compound & symmetry & functional & theoretical energy band gap [eV] \\
\hline
YAuGa & P6₃/mmc & HSE06 & 0.00 \\
SrCaLi & P4/nmm & HSEsol & 0.00 \\
Hf₃SnO₈ & P-43m & DD-RSH-CAM & 6.76 \\
NiSnSb & F-43m & sX-LDA & 0.00 \\